First-principles data

We ran DFT-PBEsol on TiAlCoCu<sub>2</sub> (Cmcm, no. 63) and found that its magnetic moment per atom is 0.14 μ_B/atom.

When Na<sub>2</sub>PbMnCl<sub>6</sub> (R3, no. 146) is calculated with DFT-PBEsol, the largest on-site spin moment is 4.418 μ_B.

When NaTl<sub>2</sub>AlF<sub>6</sub> (1 1 0) (Fm-3m, no. 225) (slab thickness = 11.7 Å) is calculated with DFT-PBEsol, the ionization potential (IP) is 6.83 eV.

When the neutral hydrogen vacancy (V<sub>H</sub>) in perovskite LiNiH<sub>3</sub> (40 atoms per supercell) is calculated with DFT-PBEsol (remark: doubtful), the density of states N(E) averaged over approximately E<sub>F</sub> ± 0.4 eV is 0.167 states/eV per atom.

We ran hybrid DFT (HSE06) on Nb7Au (P4/mmm) and found that its density of states N(E) averaged over approximately E<sub>F</sub> ± 0.4 eV is 0.671 states/eV per atom.

We ran DFT (r2SCAN) on Hf<sub>2</sub>Ni<sub>2</sub>Sn (1 0 0) (P4<sub>2</sub>/mnm, no. 136) (slab thickness = 14.0 Å) and found that its work function Φ is 3.83 eV.

When a tin substitutional on magnesium (Sn<sub>Mg</sub>) in Mg<sub>3</sub>RhPd<sub>2</sub>Ga<sub>3</sub> (P-62m, no. 189) (1-in-9 replacement) is calculated with hybrid DFT (HSE06), the density of states N(E) averaged over approximately E<sub>F</sub> ± 0.4 eV is 0.298 states/eV per atom.

We ran DFT (r2SCAN) on Sb<sub>2</sub>OS<sub>2</sub> (1 1 0) (Cmc2<sub>1</sub>, no. 36) (slab thickness = 3.7 Å) and found that its ionization potential (IP) is 5.88 eV.